First-principles data

With r2SCAN+rVV10, we obtain for zinc blende ZnO with Ge on 2.08% of the cation sites and compensating vacancies on 2.08% of the cation sites (stress-free, one quasi-random Zn46GeO48 cell) an effective coordination number (ECN) of Zn of 4.0, a mean Zn bond length of 1.963 Å, an effective coordination number (ECN) of Ge of 4.0, a mean Ge bond length of 1.774 Å, an effective coordination number (ECN) of O of 3.9 and a mean O bond length of 1.956 Å.

With r2SCAN+rVV10, we obtain for Na-B co-doped wurtzite ZnO with 25% Na and 25% B on the cation sites (no applied stress, one SQS realization with cell contents Zn24Na12B12O48) an effective coordination number (ECN) of Zn of 3.7, a mean Zn bond length of 1.961 Å, an effective coordination number (ECN) of Na of 4.2, a mean Na bond length of 2.245 Å, an effective coordination number (ECN) of B of 3.0 and a mean B bond length of 1.393 Å.

With r2SCAN+rVV10, we obtain for perovskite SrZrO3:Zn,Ta (1 Zn_Zr + 2 Ta_Zr per 8 f.u.) (space group P-1, lowest-energy configuration sampled, fully relaxed at zero pressure) (remark: not checked against measurements) an ECN of Zn of 5.9, a greatest distance of any Zn atom from its ideal site of 0.00 Å, a mean tantalum–ligand distance of 1.987 Å, a shortest Ta bond length of 1.949 Å, an ECN of Ta of 6 and a greatest distance of any Ta atom from its ideal site of 0.00 Å.